Simulation summary

With HSE06+D3(BJ), we obtain for ZrSe3 (space group Cmcm, no. 63) a theoretical min. direct gap of 1.283 eV.

Calculations on CsO2Cl (space group Cmcm, no. 63) (+1.5% biaxial strain parallel to (100)) with HSE06 yield a theoretical min. direct gap of 4.492 eV, a hole effective mass (harmonic mean over directions) of 2.309 mₑ, a strain-induced change in total energy of 0.313 meV per atom and a mean in-plane stress σ∥ (positive = tensile) of 0.244 GPa.

With DSH, we obtain for SeO2 (space group Pmc21, no. 26) (+2% equibiaxial strain in (010), other strain components zero) a theoretical min. direct gap of 6.623 eV and a median ħω of optical transitions of 10.26 eV.

Calculations on Cs2PdHgBr6 (space group I4/mmm, no. 139) with HSE06 yield a theoretical min. direct gap of 2.630 eV and a median ħω of optical transitions of 7.496 eV.